Calculated properties

formula, symmetry, system, method, computed band gap Eg [eV], measured
ordered ZnTe0.2Se0.8, Immm, -, hybrid DFT (HSE06), 0.00, -
Sc3In2Al, P4/mmm, -, DFT (PBEsol), 0.00, -
Ce2N2Se, P-3m1, -, WC, 0.92, -
delafossite silver indium oxide, -, +2.4% uniaxial deformation along [1-100], HSEsol, 1.61, "unstrained AgInO2 (α, delafossite, R-3m): band gap 1.92 eV"
Cu3Ni4Ge2, P-3m1, -, hybrid DFT (HSE06), 0.00, -
BaPb3Ga4O10, P1, -, hybrid DFT (HSE06), 3.52, -
RaBaSe2, R-3m, -, DFT (PBEsol), 1.95, -
RbTaOI2Br2, C2, -, HSE06+D3(BJ), 1.85, -
Li2TlAsCl6, R-3, -, DFT (r2SCAN), 3.17, -
LaSc3S4, Pm-3m, +0.75% biaxial strain in the (001) plane, HSE12, 0.00, -
Rb2MgGeTe4, I-42m, (100) plane strained biaxially by +1.6%, hybrid DFT (HSE06), 1.62, -
ZrV2B6, P6/mmm, -, WC, 0.00, -
CsNa2H2F, Immm, -, M06-2X, 5.35, -
Ba2Sc2O5, P4/mmm, pressurized to 6 GPa, DD-PBE0, 3.64, -
NiCuSb2, P-3m1, (11-20) plane strained biaxially by +2%, PBEsol+DMFT, 0.00, -
Sr2BN2Br, R-3m, -, hybrid DFT (HSE06), 3.40, -